Computed values

zincblende InP, substitutional Tc impurity at the In site, total magnetization (μB): 2 for q = +2, 1 for q = +1; DD-r2SCAN (remark: such barriers missed their lab check, and real ones can be far lower); classical hole trapping barrier from configuration-coordinate potential energy curves, defect charge +1 before capture: 0.00 eV; Marcus barrier for valence-band hole capture by the +1 charge state: 0.00 eV
hexafluorobutadiene adsorbed on bare monoclinic HfO2(001), coverage 0.95 per nm², reacted: split into C4F4 (on Hf and O) and 2 × F (on Hf), 2 C-F bonds opened; RPBE-D3//r2SCAN+rVV10 (remark: not checked against measurements; the surface is metastable, as it has a lower form; other products may be lower); adsorption energy of the reacted state relative to the gas-phase molecule (negative if exothermic): -4.08 eV
Hf₀.₅Zr₀.₅O₂ + 6.25 at.% Lu (cation basis), orthorhombic Pbca, antipolar, with 1.56% of O sites empty to balance the dopant charge, ε_xx = ε_yy = -2% referred to the polar phase's (111) plane, this phase's own lowest-energy orientation, one SQS realization, Hf₁₅Zr₁₅Lu₂O₆₃; DFT-LDA (remark: not checked against measurements); ΔE vs. polar Pca21 film: -13.8 meV per formula unit
Sc-P co-doped m-Hf₀.₅Zr₀.₅O₂ (P21/c), 9.38 cat% Sc and 9.38 cat% P, σ = 0, single SQS configuration, Hf₁₃Zr₁₃Sc₃P₃O₆₄; DFT (PBEsol) (remark: not checked against measurements); average high-frequency dielectric constant ε_∞: 4.83
PtAl2 (Fm-3m), interstitial O next to a vacancy of Al; r2SCAN + defect scattering theory (remark: not checked against measurements; a host atom left its site as it relaxed; spin-orbit coupling would change it; only metastable, as the same atoms are lower as a pair; another form has nearly the same energy); residual resistivity per atomic percent in the dilute limit: 13.9 μΩ cm per at.%
zinc-blende GaP (F-43m), N on P's site next to a vacancy of P, charge +1, C1 symmetry, local vibrational mode: the highest of 3, mainly a stretch of Ga-N; r2SCAN meta-GGA; KE(defect N)/KE(mode): 0.91; mode KE fraction on one Ga (1.97 Å from defect N): 0.07; angle between ⟨111⟩ and the displacement of the defect N atom: 19 deg
a-In-Ga-O (cation ratio In:Ga = 1:1), O atom (bonded to 2 In and 1 Ga; 3.51 Å from the defect) at an O vacancy (charge +2; the missing O was bonded to 1 In and 2 Ga; nearest metals Ga at 2.1 Å, In at 2.3 Å, Ga at 2.4 Å, Ga at 3.0 Å and In at 3.5 Å); LAK on r2SCAN geometries (remark: such values missed their lab check; a learned potential made the glass); C_Q (e²qQ/h) of ¹⁷O: 4.90 MHz
α-cristobalite SiO2(101) with 4.9 single silanols per nm², reaction Zr-O-H* + Ti(OMe)4 → Zr-O-Ti(OMe)3* + MeOH (next cycle's ligand exchange; following O-H* + ZrCl4 → O-ZrCl3* + HCl and then O-ZrCl3* + H2O → O-ZrCl2(OH)* + HCl and then O-ZrCl2(OH)* + H2O → O-ZrCl(OH)2* + HCl and then O-ZrCl(OH)2* + H2O → O-Zr(OH)3* + HCl; the grafted Zr is bonded to one O and one OH of the surface), 1.63 nm² cell; r2SCAN+rVV10; length of the newly formed Ti–O bond in the product: 1.75 angstrom
a-In-Zn-O (cation ratio In:Zn = 5:1), O atom (of a hydroxyl; neighbours Zn at 2.01 Å (which has 4 O), In at 2.08 Å (5 O), Zn at 2.30 Å (5 O); H at 1.000 Å; 1.0 Å from the defect) at interstitial H (charge -1; as a hydroxyl; nearest metals Zn at 2.5 Å, Zn at 2.6 Å, In at 2.7 Å, In at 2.7 Å and In at 2.8 Å); LAK on r2SCAN geometries (remark: such values missed their lab check; a learned potential made the glass; it may ionize in a larger cell; metals trap two of the electrons, and in HSE06 such forms are almost never as stable as charge +1); C_Q (e²qQ/h) of ¹⁷O: -4.57 MHz; η_Q: 0.67
polar orthorhombic (Pca21) Hf₀.₅Zr₀.₅O₂ with Ba on 3.12% of the cation sites and W on 3.12% of the cation sites, σ = 0, single SQS configuration, Hf₁₅Zr₁₅BaWO₆₄; r2SCAN+rVV10; ρ: 8.226 g/cc; effective phonon frequency of the polar modes: 291 1/cm
VN (P-6m2, no. 187), substitutional Ir impurity at the N site; r2SCAN meta-GGA (remark: not checked against measurements; may not be converged with the cell's size); E_sol(Ir) vs. bulk Ir and N₂: 10.07 eV
rutile TiO₂ supercell (16 formula units) with 3 Sb and 1 Li substituting for Ti atoms, lowest-energy configuration found, relaxed to zero stress, space group C2, ideal rutile axes with a ≤ b, single domain at 0 K and constant strain; r2SCAN+rVV10 with PBEsol's Born charges and ε∞ (remark: this method missed its lab check; the rutile cell can't hold a distortion that may lower it; functionals disagree over twofold along one direction; undoped rutile TiO2 comes out much too soft); smallest principal component of the static permittivity tensor: 61.8; median eigenvalue of the static permittivity tensor ε_s: 88.0; largest eigenvalue of the static dielectric tensor: 174
SiClN(C(CH3)(NCH3))(CH3) adsorbed on Co/Si-terminated CoSi2(110); rev-vdW-DF2; Bader charge on the adsorbate (net): -1.02 e; work function change upon adsorption at one adsorbate per 1.21 nm²: -0.58 eV; highest-frequency harmonic mode of the adsorbate: 3034 1/cm
near-interface Ge vacancy in Al₂O₃/Ge(001), 0.6 Å into the Ge from interface 1, the upper (001) face of Ge against Al2O3, at a site bonded to 2 Ge + 2 O; TASK (remark: one site in one model; shallow levels aren't counted; the defect moves or rebonds away from this site; includes a wider rearrangement of the stack; the carrier is trapped on other atoms nearby; its rebonding leaves an atom further out short of a bond); charge state of lowest formation energy with E_F at the germanium valence band edge: -1 e; stable charge state with the Fermi level at the conduction band minimum of Ge: -4 e
Co₂PdTa₄Se₁₂ (C2/m, no. 12), r2SCAN-relaxed structure, b < a < c; r2SCAN+SOC + Boltzmann transport with a constant mean free path (remark: the same calculation in r2SCAN missed its lab check; without dispersion, so weakly bound layers or chains may lie too far apart; its Fermi surface is small, so slight doping could change this greatly; may not be converged; so anisotropic that a polycrystal's value can lie far from the mean; numerically unsure, as it hardly conducts in one direction); orientation-averaged normal Hall coefficient at 295 K (low field, negative for n-type conduction): -99.5 ×10⁻¹⁰ m³/C
initially bare Nb(110), after adsorbing 13.0 I per nm², removal of one surface atom as NbI2(g), 0.92 nm² cell; r2SCAN+rVV10 (remark: not checked against measurements; a rebuilt layer, which a real surface needn't reach; an upper bound); minimum removal energy over the sites sampled, any ligands coming from the surface: 3.73 eV
HCHO* → HCO* + H* on Rh(111) already carrying 11.9 × 10¹⁴ F adatoms/cm², slab area 1.01 × 10⁻¹⁴ cm² per cell; RPBE//rev-vdW-DF2 (remark: the barrier may be too high, as the path starts above the reactants' lowest state; only an estimate, as no saddle converged); E_TS − E_IS, with the adsorbed reactant as initial state: 1.62 eV; transition-state energy relative to that on the clean surface, both referenced to the gas phase: 1.47 eV
β-Ga₂O₃, substitutional vanadium impurity at the Ga site, charge +1, spin 1/2, on the Ga site with 6 O at a mean 2.00 Å, about Cs symmetry, nucleus: O with 1 V at 1.87 Å and 2 Ga at 1.89 Å, 1.87 Å from the atom with the most spin; HSE06 hybrid DFT; atomic p spin population ρ_p (PAW sphere): -0.024 electrons
gas-phase abstraction Rh(EtCp)(chd) + OH → Rh(cyclo[C(CH2CH2)CHCHCHCH])(chd) + H2O, chd: 1,3-cyclohexadiene; ωB97M-V//ωB97X-D3(BJ) (remark: this method missed its lab check on activation energies); 298 K activation enthalpy for the doublet channel measured from the separated-reactant asymptote: -9.2 kJ/mol
a-In-Zn-O (cation ratio In:Zn = 1:5), Zn atom (bonded to 4 O; 2.59 Å from the defect) at two interstitial H from a split H2 (charge 0; as one H on metal and a hydroxyl; the metals nearest to either H are Zn at 1.7 Å, Zn at 1.7 Å, Zn at 2.3 Å, Zn at 2.4 Å and Zn at 2.6 Å); LAK on r2SCAN geometries (remark: such values missed their lab check; a learned potential made the glass); ⁶⁷Zn NMR quadrupolar coupling parameter C_Q: 23.9 MHz
V_O–H complex near the Si(001)/HfO₂ interface, interface 1 (upper Si(001) against HfO₂) + 1.1 Å into a-HfO₂; HISS (remark: one site in one model; one charge is only metastable; the same calculation in HSE06 missed its lab check); E(+1/0) − E_V, with E_V of Si: 1.81 eV
amorphous 1:4:1 indium-gallium-zinc oxide, O atom (bonded to 1 In and 2 Ga; 3.20 Å from the defect) at an O vacancy holding two H (charge 0; as two H on metals; the missing O was bonded to 3 Ga; nearest metals Ga at 2.1 Å, Ga at 2.3 Å, Ga at 2.9 Å, Zn at 3.0 Å and Ga at 3.2 Å); r2SCAN meta-GGA (remark: such values missed their lab check; a learned potential made the glass; includes a lasting rearrangement of the glass); C_Q (e²qQ/h) of ¹⁷O: 5.92 MHz; η_Q: 0.17
IrAl₃ (P6₃/mmc, no. 194), Na₃As prototype, [2-1-10] tensile loading, all other stresses zero; r2SCAN meta-GGA; lowest normal-mode frequency of a small supercell at tensile strain ε = 2.5% (centre-of-mass translations omitted, negative for an unstable mode): 1.67 THz
reconstructed bare β-Si₃N₄(0001), one impact of a neutral 25 eV Ar atom, incident along the surface normal, impact point 0.1 Å from the centre of the widest gap among the topmost atoms, path 0.24 Å from N at 1.7 Å below the top and 1.54 Å from Si at 1.9 Å below the top, substrate at 0 K, depths relative to the highest host atom, positive downward; r2SCAN molecular dynamics (remark: one trajectory, not a mean); instantaneous slab kinetic energy (t = 70.8 fs): 4.71 eV; instantaneous slab kinetic energy (t = 98.5 fs): 6.58 eV; instantaneous slab kinetic energy (t = 135 fs): 7.14 eV; instantaneous slab kinetic energy (t = 151.8 fs): 6.40 eV; instantaneous slab kinetic energy (t = 167.9 fs): 4.90 eV; instantaneous slab kinetic energy (t = 201.4 fs): 5.84 eV